Calculated properties

SiH₂OCH(CH₃)₂* dissociation into CH₃CH(CH₃)O* and SiH₂* on the Si/Ti-terminated Ti₅Si₃(0001) surface was studied in harmonic transition-state theory on optB88-vdW//rev-vdW-DF2 (remark: the same calculation in rev-vdW-DF2 missed its lab check on barriers; the program warned about an electronic state; the barrier may be too low, as DFT didn't follow the whole path), where its log10 of the forward rate constant in s⁻¹ (200 °C) equals 8.2, its log10 of the forward rate constant in s⁻¹ (300 °C) equals 9.1, its log10 of the forward rate constant in s⁻¹ (400 °C) equals 9.7 and its log10 of the backward rate constant in s⁻¹ (300 °C, per site at unit coverages) equals 1.3.
Within r2SCAN+rVV10, a loss peak (mostly the umbrella of CH3 bonded to Si) in the infrared difference spectrum (after less before, reacting groups only, field normal to the surface, 20 cm-1 line width) of the step O-SiMe3* + ZrCp(NMe2)3 → O-Zr(C5H5)(NMe2)2* + SiMe3(NMe2) (earlier: SiMe3(NMe2) binds at O-H and loses NMe2 as HNMe2) on α-cristobalite SiO₂(101) slab bearing 4.9 single silanols (≡Si-OH) per square nanometer of surface (simulation cell of 1.6 nm²) (remark: not checked against measurements; the product may have lower forms) is found to have an infrared intensity lost (per cell, as that of one line of the same height) of 15 km/mol.